Calculated properties

Cu7In6 [R-3m, No. 166], (10-11) surface, 4.4 Å thin film | HSE06 | density of states within about 0.2 eV of the Fermi level 0.411 states/eV per atom
Sr2Ag [C2/m, No. 12], (001) surface, 15.0 Å thin film | rev-vdW-DF2 | density of states within about 0.2 eV of the Fermi level 0.751 states/eV per atom
LaTaGe [P4/nmm, No. 129], (100) surface, 6.1 Å thin film | r2SCAN+SOC | density of states within about 0.2 eV of the Fermi level 1.073 states/eV per atom
Mg3YZn3 [P6_3/m, No. 176], (0001) surface, 11.4 Å thin film | HSE06 | density of states within about 0.2 eV of the Fermi level 0.471 states/eV per atom
SnTe (tin monotelluride) [P6_3/mmc, No. 194], (11-20) surface, 10.8 Å thin film | mBEEF | density of states within about 0.2 eV of the Fermi level 0.221 states/eV per atom
Ba3Ti2O6 [I4/mmm], (101) surface, 11.7 Å film | r2SCAN | density of states within about 0.2 eV of the Fermi level 0.492 states/eV per atom
ScGeTe [P4/nmm, No. 129], (100) surface, 13.4 Å thin film | AM05 | density of states within about 0.2 eV of the Fermi level 0.552 states/eV per atom
SrScP, (100) thin film, ca. 10 Å thick, in the ordered crystal's own setting | PBEsol | density of states within about 0.2 eV of the Fermi level 0.849 states/eV per atom